Formula & Symmetry & System & Functional & Remark & Result \\
\hline
ZrSiO4 & I41/amd & Fe on Si's site & r²SCAN & - & no. of unpaired electrons for defect charge +2 2; no. of unpaired electrons for defect charge +1 3; no. of unpaired electrons for defect charge 0 4; no. of unpaired electrons for defect charge -1 5; no. of unpaired electrons for defect charge -2 4; m_loc(Fe), q = +2, PAW-sphere projection 1.31 μ_B \\
ordered inverse spinel zinc orthostannate & #91 & Ti interstitial defect & r²SCAN & the spin is unsure; a lower state may be missing; the guest may have taken a host atom's site & no. of unpaired electrons for defect charge +4 0.0 \\
ordered AlSb0.125As0.875 & #216 & Ge replacing Sb, an ordered alloy & r²SCAN & - & no. of unpaired electrons for defect charge 0 1; no. of unpaired electrons for defect charge -1 0.0; m_loc(Ge), q = 0, PAW-sphere projection 0.14 μ_B \\
InAl3P4 & P-43m & Re on Al's site, an ordered alloy & r²SCAN & the spin is unsure & no. of unpaired electrons for defect charge +2 2; no. of unpaired electrons for defect charge +1 1; no. of unpaired electrons for defect charge 0 0.0; no. of unpaired electrons for defect charge -1 1; m_loc(Re), q = +2, PAW-sphere projection 1.33 μ_B; m_loc(Re), q = +1, PAW-sphere projection 0.66 μ_B \\